Calculated properties

Si(111), with one H on each top Si atom, etch step (*Si)2SiF2 + HF(g) + HF(g) → (*Si)SiF3 + *SiH + HF(g) (HF breaking the Si-Si back bond, with a second HF as the proton's relay; once the site has reacted with 1 HF), 1.15 nm² cell by transition-state theory on r²SCAN+rVV10 (remark: this method missed its lab check on barriers) -> log10 of the rate coefficient in s⁻¹ for crossing the activation barrier from the adsorbed state, 25 °C -8.6, log10 of the rate coefficient in s⁻¹ for crossing the activation barrier from the adsorbed state, 250 °C 0.3, log10 of the rate coefficient in s⁻¹ for crossing the activation barrier from the adsorbed state, 600 °C 5.1
clean Si(001)-2×1 covered by a two-atomic-layer Ge overlayer, reaction SiH4(g) → SiH3* + H* (dissociative adsorption) at the two atoms of one dimer (bare Ge and bare Ge), lateral cell area of 2.36 nm² by transition-state theory on HSE06-D3(BJ)//r²SCAN+rVV10 (remark: r2SCAN+rVV10 missed its lab check on barriers) -> lg(k/s⁻¹), adsorbed state → TS, at 800 °C 8.8, lg(k/s⁻¹), adsorbed state → TS, at 1000 °C 9.3
low-cristobalite SiO2(101) with 4.9 single silanol groups per square nanometre, reaction O-H* + HfCp(NMe2)3 → O-Hf(NMe2)3* + CpH (first ligand exchange), lateral cell area of 1.63 nm² by transition-state theory on ωB97M-V//r²SCAN+rVV10 (remark: r2SCAN+rVV10 missed its lab check on barriers; a higher saddle may lie on the way) -> lg(k/s⁻¹), adsorbed state → TS, at 100 °C 0.4, lg(k/s⁻¹), adsorbed state → TS, at 200 °C 3.0, lg(k/s⁻¹), adsorbed state → TS, at 300 °C 4.8, lg(k/s⁻¹), adsorbed state → TS, at 400 °C 6.0